Calculated properties

* Cd$_2$Mg$_2$Se$_3$Te [Cm, No. 8]: PET-OMat-S (machine-learned potential) Hill shear modulus 15.09 GPa, Young's modulus (Voigt–Reuss–Hill average) 40.37 GPa, Poisson's ratio (Voigt–Reuss–Hill average) 0.338, longitudinal wave velocity of the polycrystalline aggregate 3.738 km/s, transverse sound velocity v$_t$ of the polycrystalline aggregate 1.849 km/s, Debye temperature from elastic constants 198.8 K
* Co$_2$NbP$_2$Re [Pmn2$_1$, No. 31]: PET-OMat-S (machine-learned potential) Hill shear modulus 110.8 GPa, Young's modulus (Voigt–Reuss–Hill average) 288.2 GPa
* InGa5Al2As8 [Cm]: PET-MAD-S 1.6 (machine-learned potential) Hill shear modulus 38.01 GPa, Young's modulus (Voigt–Reuss–Hill average) 95.20 GPa
* Al$_2$CuTi [R3m, No. 160]: EAM (force field) Hill shear modulus 30.99 GPa, Young's modulus (Voigt–Reuss–Hill average) 82.68 GPa, C11 137.5 GPa, C12 68.28 GPa, C13 50.52 GPa, C33 133.8 GPa
* In$_3$Pt$_2$Sc [R3m, No. 160]: PET-OMat-S (machine-learned potential) Hill shear modulus 23.52 GPa, Young's modulus (Voigt–Reuss–Hill average) 64.85 GPa, C11 126.0 GPa, C12 72.45 GPa, C13 72.05 GPa, C33 116.8 GPa
* chalcopyrite-type zinc silicon phosphide: CHGNet 0.3.0 (machine-learned potential) Hill shear modulus 15.23 GPa, Young's modulus (Voigt–Reuss–Hill average) 41.77 GPa, C11 67.83 GPa, C12 50.42 GPa, C13 46.45 GPa, C33 66.19 GPa
* thallous iodide [Fm$\bar{3}$m, No. 225]: GGA-PBE (remark: doubtful) Hill shear modulus 6.06 GPa, Young's modulus (Voigt–Reuss–Hill average) 15.92 GPa, C11 33.52 GPa, C12 4.67 GPa, C44 3.08 GPa, Poisson's ratio (Voigt–Reuss–Hill average) 0.314
* In2GaAlO6 [R3]: SevenNet-0+D3(BJ) (machine-learned potential) Hill shear modulus 71.75 GPa, Young's modulus (Voigt–Reuss–Hill average) 190.1 GPa, C11 305.3 GPa, C12 148.5 GPa, C13 116.5 GPa, C33 264.2 GPa